First-principles data

[HSE06-D3(BJ)//r2SCAN+rVV10 with a CCSD(T) cluster correction] Br-terminated Si(001)-(2×1) except at the reaction site, reaction GeH4(g) → GeH3* + H* (dissociative adsorption) at the two atoms of one dimer (bare Si and bare Si), 2.36 nm² cell (remark: r2SCAN+rVV10 missed its lab check on barriers): ΔE‡ (from the adsorbed state) = 0.37 eV, TS energy vs. separated reactants = -0.21 eV, barrier for the reverse reaction = 2.31 eV
[optB88-vdW//r2SCAN+rVV10] amorphous SiO2 with 4.1 OH per nm², carrying the product of O-H* + Mo(cht)(CO)3 → O-Mo(CO)3(cht·H)*, reaction Mo(CO)3(cht·H)* + H2 → Mo(CO)2(cht·H)(H2)* + CO, 1.45 nm² cell (remark: not checked against measurements; from a constrained structure, not a true saddle; one patch of a glass that a learned potential made; the slab has a lower form): barrier height measured from the adsorbed state = 1.21 eV, apparent activation energy relative to the separated reactants = 1.02 eV